First-principles data

Task: estimate the rev-vdW-DF2 result for a vacancy of Se beside a vacancy of Se in the same plane in free-standing monolayer 1T-ZrSe2 (remark: depends on the cell's size; not checked against measurements).
Answer: binding energy E_b (neutral defects, positive = bound) -0.24 eV

Q: What does optB88-vdW//rev-vdW-DF2 give for Br adatom overlayer on Si-terminated MoSi₂(112) (tetragonal phase) (surface cell area 1.24 nm²) (remark: not checked against measurements)?
A: The average formation energy per adsorbate at a coverage of 0.8 nm⁻², relative to gas-phase Br₂ is -2.04 eV, the average formation energy per adsorbate at a coverage of 3.2 nm⁻², relative to gas-phase Br₂ is -1.96 eV and the average formation energy per adsorbate at a coverage of 4.8 nm⁻², relative to gas-phase Br₂ is -1.90 eV.

Task: estimate the r2SCAN result for the polar Pca2₁ phase of Hf₀.₅Zr₀.₅O₂ with 6.25 cat.% Ge (polar-phase (001) in-plane lattice, ε_∥ = -3%, this phase in its lowest-energy epitaxial orientation, single quasirandom Hf₁₅Zr₁₅Ge₂O₆₄ supercell) (remark: not checked against measurements).
Answer: calculated electronic band gap (counting any defect levels) 4.45 eV

Task: estimate the rev-vdW-DF2 result for Cl adatom on Rh(211) already carrying 23.4 Si atoms/nm² (surface cell area 1.07 nm²) (remark: the surface itself rearranges; the layer rearranges into a lower form than its reference; an adsorbed state may be short-lived; the layer has a lower arrangement that the search missed).
Answer: shortest Cl-Si distance (adsorbate Cl, surface Si) 2.10 Å